First-principles data

## KInS2 in P3m1
HSE06 hybrid DFT results
calculated band gap: 2.60 eV

## rhombohedral SnCuAsSb in R3m
revTPSS results
density of states within about 0.2 eV of the Fermi level: 0.468 states/eV per atom
mean Fermi velocity: 5.393 10⁵ m/s

## orthorhombic intermetallic WIr₂Rh in Cmcm
PET-OMat-S (machine-learned potential) results
energy of formation: -0.36 eV/atom

## hexagonal intermetallic WPt₃ in P6₃/mmc
DFT (PBEsol) results
phonon-limited resistivity at 300 K: 21.1 μΩ cm

## tetragonal ordered In₀.₄Al₀.₆P in I4̄m2, in the In₂Al₃As₅ lattice
EV93 results
calculated band gap: 1.77 eV

## NiAs-type ScTe, -1.5% uniaxial deformation along [112̄0]
HSE06 hybrid DFT results
density of states within about 0.2 eV of the Fermi level: 0.520 states/eV per atom
mean Fermi velocity: 4.752 10⁵ m/s

## trigonal TiVSiC₃ in P3m1, +1.2% shear deformation between [112̄0] and [11̄00]
r2SCAN meta-GGA results
remark: without LO-TO splitting
top optical phonon: 791 cm-1

## tetragonal intermetallic SrAu₂Zn₂ in I4/mmm
MACE-MPA-0 (machine-learned potential) results
bulk modulus: 58 GPa

## monoclinic lead cadmium zinc selenide (PbCd₂ZnSe₄) in Pm
DFT (PBEsol) results
calculated smallest direct gap: 1.198 eV

## trigonal InSbSSe₂ in P3m1, +4.5% shear deformation between [112̄0] and [11̄00]
HSE06+D3(BJ) results
lowest optical phonon at the zone centre (negative if imaginary): 39.44 cm⁻¹

## tetragonal intermetallic TaIr₅Al₄ in P4/mmm
DFT (PBEsol) results
lowest optical phonon at the zone centre (negative if imaginary): 60.00 cm⁻¹
resistivity from phonons at 300 K (in the basal plane): 4.774 μΩ cm
resistivity from phonons at 300 K (along c): 4.865 μΩ cm
electron-phonon coupling constant λ: 0.229
electrons' mean free path at 300 K: 49.35 nm

## cubic intermetallic HfCuNiAl in F4̄3m
MS-PBEl results
density of states within about 0.2 eV of the Fermi level: 0.431 states/eV per atom
mean Fermi velocity: 4.319 10⁵ m/s

## Sc4C2SbP in P-6m2
DFT (PBEsol) results
lowest optical phonon at the zone centre (negative if imaginary): 75.67 cm⁻¹

## monoclinic potassium lead bromide (K₂PbBr₄) in C2/m
TPSS results
remark: doubtful: it includes the strain energy of another functional's geometry
energy of formation: -1.49 eV/atom

## tetragonal B₄P₂BiSb in P4̄m2
MS0 results
volume: 15.0 Å³/atom

## orthorhombic intermetallic FeCoPt₂Ni₄ in C222
DFT (PBEsol) results
bulk modulus: 237 GPa

## orthorhombic intermetallic Ba₂Au₂Zn in Immm
DFT (PBEsol) results
remark: without LO-TO splitting
top optical phonon: 164 cm-1

## hexagonal yttrium copper zirconium sulfide (Y₃CuZrS₇) in P6₃mc
HSE06 hybrid DFT results
volume: 21.4 Å³/atom

## ZrCu4Sn in F-43m
HSE06 hybrid DFT results
remark: without LO-TO splitting
top optical phonon: 279 cm-1

## CsNaK2I4 in P2/m
HSE06 hybrid DFT results
calculated band gap: 4.52 eV

## orthorhombic ordered BeTe₀.₇₅Se₀.₂₅ in Amm2
GFN1-xTB (tight binding) results
energy of mixing from BeSe and BeTe in the P42/mnm structure: 31.29 meV/atom

## tetragonal intermetallic MgMoAu₂ in P4/mmm
DFT (PBEsol) results
elastic Debye temperature: 256.9 K

## Cd3S2Te in Imm2
Stillinger-Weber (force field) results
volume: 27.6 Å³/atom

## orthorhombic niobium molybdenum silicide (Nb₄MoSi) in Cmmm
HSE06 hybrid DFT results
calculated band gap: 0.00 eV

## rhombohedral Sc₂OS in R3̄m
DFT (PBEsol) results
remark: without LO-TO splitting
top optical phonon: 403 cm-1

## rhombohedral sodium lanthanum selenide (NaLaSe₂) in R3̄m
MS0 results
volume: 28.4 Å³/atom

## tetragonal ordered Ba₀.₅Sr₀.₅CuSF in P4mm, +2.4% shear deformation between [110] and [001]
r2SCAN meta-GGA results
calculated smallest direct gap: 2.025 eV

## monoclinic yttrium niobium sulfide (YNbS₄) in C2/c
DFT (PBEsol) results
lowest optical phonon at the zone centre (negative if imaginary): 77.59 cm⁻¹

## tetragonal barium tantalum phosphide (BaTa₂P₂) in I4/mmm
DFT (PBEsol) results
lowest optical phonon at the zone centre (negative if imaginary): 81.45 cm⁻¹
resistivity from phonons at 300 K (in the basal plane): 15.34 μΩ cm
resistivity from phonons at 300 K (along c): 56.34 μΩ cm
electron-phonon coupling constant λ: 0.355
electrons' mean free path at 300 K: 8.930 nm

## Au2CdSiS4 in I-42m
PET-OMat-S (machine-learned potential) results
volume: 22.4 Å³/atom

## monoclinic BiAg₂AsO₆ in C2
optPBE-vdW results
volume: 14.4 Å³/atom

## rhombohedral calcium palladium silicide (Ca₂Pd₃Si) in R3̄m, +2% biaxial strain in (112̄0), no Poisson relaxation
r2SCAN meta-GGA results
lowest optical phonon at the zone centre (negative if imaginary): 79.21 cm⁻¹